Computed values

compound & space group & system & functional & remark & result \\
\hline
amorphous InGaZnO_x (In/Ga/Zn molar ratio 1/1/4) & - & Zn atom (with a share of the trapped electrons; neighbours O at 1.94, 2.02 and 2.26 Å; nearest metal Ga at 2.62 Å; 1.51 Å from the defect) at an O vacancy (charge 0; the missing O was bonded to 1 In, 1 Ga and 1 Zn; nearest metals Ga at 1.4 Å, Zn at 1.5 Å, In at 2.8 Å, Ga at 3.3 Å and Zn at 3.5 Å) & LAK ΔSCF on r2SCAN geometries & not checked against measurements; a learned potential made the glass & Zn 2p core-level binding energy shift relative to the Zn average in the defect-free film -0.09 eV \\
scandium adatom on free-standing monolayer hexagonal BN & - & - & dielectric-dependent range-separated hybrid r2SCAN & - & favored charge state with the Fermi energy at the gap centre 1 e; highest accessible stable charge state q 2 e; lowest thermodynamically stable charge state -1 e \\
CHCHC adsorbed on Si-terminated TiSi(210) (axes b < c < a) & - & - & optB88-vdW//rev-vdW-DF2 & the same calculation in rev-vdW-DF2 missed its lab check & formation energy w.r.t. CH4(g) + H2(g) 3.36 eV \\
amorphous SiOCN with 11% H (modelled as Si40O40N18C10H14) & - & one triplet O2 molecule, at one cell's lowest site, centred 2.77 Å from the nearest atom of the undisturbed glass, closest contact O to H 2.52 Å, at rest & r2SCAN+rVV10 & the glass is a bond-switching model; the search can miss sites where the gas takes an electron or reacts & ω_harm of the guest (highest mode, fixed host) 1640 cm⁻¹; 2nd highest guest harmonic frequency in the frozen-host approximation 80 cm⁻¹; 3rd highest harmonic vibrational wavenumber of the guest in the rigid glass 80 cm⁻¹; 4th highest guest harmonic frequency in the frozen-host approximation 60 cm⁻¹; 5th highest guest harmonic frequency in the frozen-host approximation 50 cm⁻¹ \\
gaseous RuHF3 & - & name: trifluorohydridoruthenium & ωB97M-V//ωB97X-D3(BJ) & a ground state's spin is unsure & Ru 4d component of the MO emptied upon vertical ionization 77 %; F 2p component of the MO emptied upon vertical ionization 22 %; root-mean-square (RMS) radius of the orbital from which the electron is removed in vertical ionization 1.2 Å \\
amorphous In-Ga-Zn oxide (In:Ga:Zn = 2:1:3) & - & O atom (neighbours Zn at 1.94 Å (which has 4 O), In at 2.04 Å (5 O), In at 2.05 Å (5 O); 3.08 Å from the defect) at an O vacancy (charge 0; the missing O was bonded to 2 In and 1 Zn; nearest metals Zn at 1.7 Å, In at 1.9 Å, In at 2.1 Å, In at 3.3 Å and Zn at 3.5 Å) & HSE06 ΔSCF on r2SCAN geometries & not checked against measurements; a learned potential made the glass; it may ionize in a larger cell & O 1s core-level binding energy shift relative to the O average in the defect-free film -1.14 eV \\
isolated Al⁰–Xe⁰ atom pair & - & energy: CM frame, scattering: classical, potential: repulsive part, state: lowest found & scalar-relativistic r2SCAN & not checked against measurements & momentum-transfer cross section at 100 eV 4.49 Å²; momentum-transfer cross section at 300 eV 2.49 Å²; momentum-transfer cross section at 1000 eV 1.24 Å²; momentum-transfer cross section at 3000 eV 0.582 Å² \\
cyclo[C(CH2CH3)(SiH3)CHCHCHCH] adsorbed on Ni/Si-terminated NiSi(111) & - & - & RPBE//rev-vdW-DF2 & the same calculation in rev-vdW-DF2 missed its lab check; some starts fell apart, so it may be short-lived & adsorbate binding energy (negative = attractive) -0.13 eV; E_form (ref. CH4(g), SiH4(g), H2(g)) 8.19 eV \\
Ge & Fd-3m, #227 & Ge-site Ga impurity at the 90-degree Shockley partial dislocation, Burgers vector 1/6⟨112⟩, line along ⟨110⟩, glide plane (111), core structure: glide set, with the double-period reconstruction, one defect per 16.1 Å of line & HSE06 on r2SCAN geometries & the same calculation in r2SCAN missed its lab check in Si; an electronic state is unsure & binding energy to the dislocation in charge state -1 (positive = attractive) 0.28 eV \\
Gd,Sc-codoped polar orthorhombic (Pca2_1) HfO2 with Gd on 3.12% and Sc on 3.12% of the cation sites and compensating vacancies on 1.56% of the O sites & - & zero pressure, one Hf30GdScO63 SQS & r²SCAN & not checked against measurements & polycrystalline bulk modulus in the Hill approximation 215 GPa; modulus of rigidity (Hill average) 109 GPa \\
(101) twin interface in beta-Ga2O3 & - & - & r²SCAN & - & distance from the centre of the largest interstitial void to the nearest atomic nucleus 1.97 Å \\
Sr-Zr co-doped wurtzite GaN with 25% Sr and 25% Zr on the cation sites & - & zero pressure, one Ga24Sr12Zr12N48 SQS & PBEsol & not checked against measurements & static dielectric constant in the c-plane, strain-clamped 15.41; static relative permittivity ε_r along c at constant strain 19.41 \\
loss of one H atom from adsorbed CoH(PF3)4 to the surface, forming Co(PF3)4* and H*, on Si-terminated CoSi2(111) & - & - & harmonic transition-state theory on optB88-vdW//rev-vdW-DF2 & the same calculation in rev-vdW-DF2 missed its lab check on barriers; the surface itself rearranges & log10 of the site-normalized backward rate constant in s⁻¹ at unit coverages, 300 °C 9.5 \\
carbon-doped Hf0.5Zr0.5O2 in the polar Pca2_1 phase, C on 3.12% of cation sites & - & zero stress, one Zr16Hf15CO64 SQS supercell, coherent switching path through the t-phase & PBEsol & not checked against measurements; the tetragonal structure is distorted & ferroelectric switching barrier 82.6 meV per formula unit; energy of the polarization-reversed state with respect to the starting state, for a fixed dopant arrangement 0.1 meV per formula unit; P_sp (half the switching charge along c) 52.0 μC cm⁻² \\
monoclinic ZrO2 & P21/c & Pd on Zr's site, charge 0 & r²SCAN & - & Zr Bader charge (one atom, 3.3 Å from the defect center) 2.66 e; avg. Bader charge (2 Zr sites, 3.4 Å from defect center) 2.66 e; O Bader charge (one atom, 3.5 Å from the defect center) -1.30 e; Zr Bader charge (one atom, 3.6 Å from the defect center) 2.67 e; Zr Bader charge (one atom, 3.7 Å from the defect center) 2.65 e; O Bader charge (one atom, 3.7 Å from the defect center) -1.30 e \\
Ge-Si bond oxidation by CH3CO3H(aq) (SiGe under native oxide, cluster model Ge(OSiH3)2(SiH3)-SiH3) & - & explicit solvation by 3 further H2O, 1 mol/L etchant, a pathway other than the lowest identified, oxidation proceeding in one step & ωB97M-V/C-PCM//B3LYP-D4 & this method missed its lab check; ωB97M-V's barriers for Ge and SiGe are far above those from measured etch rates & largest free energy barrier at 25 °C measured from the reactants or any preceding minimum 111.6 kJ/mol \\
NiAl & Pm-3m, #221 & vacancy-mediated migration of Fe, Al-site substitutional–vacancy pair, vacancy also on the Al site & r²SCAN & - & net Bader charge of the Fe atom in the transition state 0.63 e; μ(Fe) at the transition state 3.32 μB; transition-state relaxation volume -0.6 Å³; shortest Fe–Ni separation in the transition-state geometry 2.30 Å \\
zinc-blende SiGe & - & Ga–Sb complex (Ga_Si–Sb_Si), chemically ordered alloy, most stable configuration at every charge state & r²SCAN & not checked against measurements & relaxation volume in charge state 0 16.4 Å³; lowest (most negative or least positive) strain derivative of the formation energy among defect orientations, (001) biaxial tension, q = 0 -113 meV/%; biaxial strain coefficient of the defect formation energy ((001) plane, tensile positive), highest value over all orientations, charge state 0 -109 meV/%; lowest slope of formation energy vs. tensile strain among defect orientations, uniaxial stress along [110], charge 0 -55 meV/%; maximum ∂E_form/∂ε over orientations, uniaxial tension along [110] with lateral relaxation, charge state 0 -52 meV/% \\
F at the Σ5 (310)[001] symmetric tilt grain boundary in bcc Mo & - & one solute atom per 0.78 nm² & RPBE & only its sign in r2SCAN was checked against measurements & free-surface minus interface segregation energy per solute atom (Rice-Wang, negative = embrittling), with the most stable site on either fracture surface -3.65 eV \\
amorphous InGaZnO_x (In/Ga/Zn molar ratio 3/1/2) & - & Ga atom (bonded to 4 O; 2.51 Å from the defect) at interstitial H (charge +1; as a hydroxyl; nearest metals Zn at 2.5 Å, Ga at 2.5 Å, In at 2.6 Å, In at 2.8 Å and In at 2.9 Å) & HSE06 on r2SCAN geometries & such values missed their lab check; a learned potential made the glass; the sign means little, as η is near 1 & ⁷¹Ga QCC (C_Q) 8.4 MHz \\
S in place of one Si atom in the top plane of the Si-terminated C54-TiSi2(111) surface & - & axes a < b < c & RPBE on rescaled rev-vdW-DF2 geometries & the same calculation in rev-vdW-DF2 missed its lab check on pure metals; the clean surface is partly reconstructed & substitution energy ΔE_sub (S reservoir: H2S gas minus H2, Si reservoir: solid Si) -0.89 eV; seg. energy (ref. like site at depth 4.4 Å, negative favors this site) -1.49 eV \\
amorphous InGaZnO4 cooled from the melt at 270 K/ps & - & Ga atom (neighbours O at 1.82, 1.86 and 1.91 Å; H at 1.57 Å; nearest metal Ga at 3.12 Å; 1.57 Å from the defect) at an O vacancy holding one H (charge +1; as H on metal; the missing O was bonded to 1 In, 1 Ga and 2 Zn; nearest metals Ga at 1.9 Å, Zn at 2.4 Å, Zn at 2.5 Å, In at 2.8 Å and Ga at 3.3 Å) & r2SCAN ΔSCF & not checked against measurements; a learned potential made the glass; without the cell's charged background, about 0.2 eV higher per unit of positive charge & Ga 2p core-level binding energy shift relative to the Ga average in the defect-free film 0.06 eV \\
the gas-phase abstraction SiH3N(CH3)2 + H → SiH3N(CH2)(CH3) + H2 & - & - & transition-state theory with Eckart tunneling on PBE0-D3(BJ)//ωB97X-D3(BJ) & - & log10 k at 100 °C (high-pressure limit, k in cm³ molecule⁻¹ s⁻¹) -11.0; log10 k at 200 °C (high-pressure limit, k in cm³ molecule⁻¹ s⁻¹) -10.9; log10 k at 300 °C (high-pressure limit, k in cm³ molecule⁻¹ s⁻¹) -10.8; log10 k at 400 °C (high-pressure limit, k in cm³ molecule⁻¹ s⁻¹) -10.7 \\
amorphous In-Ga-O with In:Ga = 1:5 & - & Ga atom (neighbours O at 1.90, 1.92, 1.93 and 2.06 Å; nearest metal Ga at 2.79 Å; 1.58 Å from the defect) at an O vacancy (charge +1; the missing O was bonded to 1 In and 2 Ga; nearest metals Ga at 1.6 Å, Ga at 1.7 Å, In at 2.6 Å, Ga at 3.3 Å and In at 3.7 Å) & r²SCAN & a learned potential made the glass; this form is never the stable one in HSE06 & s-channel spin population in the atom's projector augmented-wave sphere 0.038 electrons; on-site p spin magnetisation within the PAW radius 0.036 electrons; l = 2 spin population in the atom's PAW augmentation sphere 0.008 electrons \\